Calculated properties

Within r²SCAN, CePm2SmN4 (P2/m) is found to have a site moments without the 4f moments of Pm and Sm (Ce) of 0.42 μB.